(111) slab in vacuum with 5 cation layers cut from bulk rhombohedral HfO₂ (space group R3), indexed with a = 5.1 Å, b = 5.1 Å, c = 5.1 Å, 1 × (adsorbed F⁻ on the P+ face, F_O on the P− face) per 44 Å² cell by r²SCAN+rVV10 (remark: not checked against measurements; it may have no barrier to the lower form; only metastable) → cation layer 1–2 spacing (numbering from the +P face) 2.968 Å, cation layer 2–3 spacing (numbering from the +P face) 2.984 Å, cation layer 3–4 spacing (numbering from the +P face) 3.010 Å, cation layer 4–5 spacing (numbering from the +P face) 2.946 Å
unsupported (011) nanosheet comprising 8 cationic layers of m-Hf₀.₅Zr₀.₅O₂ (P21/c), Hf and Zr occupying alternate planes, +1.5% equibiaxial strain, adsorbate-free by r²SCAN+rVV10 (remark: not checked against measurements) → cation interlayer distance d_1,2, counted from the higher-vacuum-level face 1.221 Å, cation interlayer distance d_2,3, counted from the higher-vacuum-level face 2.286 Å, cation interlayer distance d_3,4, counted from the higher-vacuum-level face 1.444 Å, cation interlayer distance d_4,5, counted from the higher-vacuum-level face 2.184 Å, cation interlayer distance d_5,6, counted from the higher-vacuum-level face 1.445 Å, cation interlayer distance d_6,7, counted from the higher-vacuum-level face 2.300 Å
isolated slab with 6 metal-atom layers built from bulk ferroelectric Pca21 ZrO₂ in the (100) orientation, polar c axis, 2 O adsorbed as peroxide per 26 Å² cell on each surface by r²SCAN+rVV10 (remark: not checked against measurements) → distance between cation planes 1 and 2, counting inward from the surface (average of top and bottom faces) 2.642 Å, distance between cation planes 2 and 3, counting inward from the surface (average of top and bottom faces) 2.654 Å, distance between cation planes 3 and 4, counting inward from the surface (average of top and bottom faces) 2.650 Å